Fe3Co2Ga3 [R3m] | r2SCAN meta-GGA | volume 12.1 Å³/atom
Sc4CoNi2Rh [R-3m] | r2SCAN meta-GGA | volume 16.0 Å³/atom
Cu2MnF8 [Fmm2] | r2SCAN+U | volume 10.9 Å³/atom
Ba4PbSe5 [I4] | r2SCAN+rVV10 | volume 34.9 Å³/atom
CaZrCl6 [P-31c] | r2SCAN+rVV10 | volume 26.4 Å³/atom
KTl2CaCl5 [Cmc21] | r2SCAN+rVV10 | volume 30.9 Å³/atom
RbCoUS3 [Cmcm] | r2SCAN meta-GGA | volume 25.1 Å³/atom
CsRb2Mo3F12 [R-3m] | r2SCAN+U | volume 18.9 Å³/atom